PET-MAD-S 1.6 (machine-learned potential) predicts that Zr3In4 [P4/mbm] has a Voigt–Reuss–Hill shear modulus of 45.60 GPa, a VRH-averaged elastic modulus E of 115.5 GPa, a c11 of 168.8 GPa, a c12 of 34.59 GPa, a c13 of 50.09 GPa and a c33 of 135.6 GPa.
PBEsol gives CuHg2GaS4 [I-4] a Voigt–Reuss–Hill shear modulus of 24.21 GPa, a VRH-averaged elastic modulus E of 65.32 GPa, a c11 of 92.82 GPa, a c12 of 63.65 GPa and a c13 of 62.09 GPa.
MACE-MPA-0 (machine-learned potential) predicts that Fe12Ir2AlSn [P2/m] has a Voigt–Reuss–Hill shear modulus of 64.03 GPa, a VRH-averaged elastic modulus E of 171.3 GPa, a highest Γ-point phonon frequency of the simulation cell of 347.1 cm^-1, a mixing enthalpy with respect to R-3m Fe6IrAl and R-3m Fe6IrSn of 3.821 meV/atom, a Voigt-Reuss-Hill Poisson ratio ν_VRH of 0.338 and a longitudinal sound speed in the polycrystalline material of 5.203 km s⁻¹.
PET-MAD-S 1.6 (machine-learned potential) gives In4BNP4 [Cm] a Voigt–Reuss–Hill shear modulus of 30.10 GPa, a VRH-averaged elastic modulus E of 80.37 GPa, a highest Γ-point phonon frequency of the simulation cell of 893.5 cm^-1, a Voigt-Reuss-Hill Poisson ratio ν_VRH of 0.335, a longitudinal sound speed in the polycrystalline material of 4.933 km s⁻¹ and a transverse elastic wave velocity in the polycrystal of 2.457 km s⁻¹.
PET-MAD-S 1.6 (machine-learned potential) predicts that Ru3RhPt2 [P3m1] has a Voigt–Reuss–Hill shear modulus of 102.3 GPa, a VRH-averaged elastic modulus E of 270.5 GPa, a c11 of 448.9 GPa, a c12 of 178.9 GPa, a c13 of 151.2 GPa and a c33 of 417.5 GPa.
MACE-MPA-0 (machine-learned potential) predicts that PbRu2O6 [P-31m] has a Voigt–Reuss–Hill shear modulus of 30.39 GPa, a VRH-averaged elastic modulus E of 79.29 GPa, a c11 of 153.6 GPa, a c12 of 80.56 GPa, a c13 of 32.87 GPa and a c33 of 73.87 GPa.
rVV10 predicts that AgCrO3F [C2/m] has a Voigt–Reuss–Hill shear modulus of 5.83 GPa, a VRH-averaged elastic modulus E of 16.14 GPa and a Voigt-Reuss-Hill Poisson ratio ν_VRH of 0.384.
MACE-MPA-0 (machine-learned potential) predicts that FePd3Pt [Cm] has a Voigt–Reuss–Hill shear modulus of 65.15 GPa, a VRH-averaged elastic modulus E of 174.7 GPa, a highest Γ-point phonon frequency of the simulation cell of 194.0 cm^-1, a mixing enthalpy with respect to I4/m FePt4 and I4/m FePd4 of -7.939 meV/atom, a Voigt-Reuss-Hill Poisson ratio ν_VRH of 0.341 and a longitudinal sound speed in the polycrystalline material of 4.611 km s⁻¹.
PET-OMat-S (machine-learned potential) gives Pd6Ag2B [Fm-3m] a Voigt–Reuss–Hill shear modulus of 46.29 GPa, a VRH-averaged elastic modulus E of 125.2 GPa, a c11 of 192.9 GPa, a c12 of 115.7 GPa, a c44 of 52.27 GPa and a Voigt-Reuss-Hill Poisson ratio ν_VRH of 0.352.
PET-OMat-S (machine-learned potential) predicts that Ta2VRh3Ni6 [C2/m] has a Voigt–Reuss–Hill shear modulus of 105.0 GPa, a VRH-averaged elastic modulus E of 271.8 GPa, a highest Γ-point phonon frequency of the simulation cell of 254.1 cm^-1, a mixing enthalpy with respect to P4/mmm VRhNi2 and P4/mmm TaRhNi2 of 6.309 meV/atom, a Voigt-Reuss-Hill Poisson ratio ν_VRH of 0.294 and a longitudinal sound speed in the polycrystalline material of 5.580 km s⁻¹.
MACE-MPA-0 (machine-learned potential) predicts that Ba2SiSe3S [P21] has a Voigt–Reuss–Hill shear modulus of 13.19 GPa, a VRH-averaged elastic modulus E of 34.05 GPa, a highest Γ-point phonon frequency of the simulation cell of 505.4 cm^-1, a mixing enthalpy with respect to P21/m Ba2SiSe4 and P21/m Ba2SiS4 of -4.609 meV/atom, a Voigt-Reuss-Hill Poisson ratio ν_VRH of 0.291 and a longitudinal sound speed in the polycrystalline material of 3.189 km s⁻¹.
SevenNet-0 (machine-learned potential) gives Pd3AuZn [C2/c] a Voigt–Reuss–Hill shear modulus of 18.93 GPa, a VRH-averaged elastic modulus E of 54.60 GPa, a Voigt-Reuss-Hill Poisson ratio ν_VRH of 0.442, a longitudinal sound speed in the polycrystalline material of 3.842 km s⁻¹, a transverse elastic wave velocity in the polycrystal of 1.239 km s⁻¹ and an elastic-constant Debye temperature TD of 167.8 K.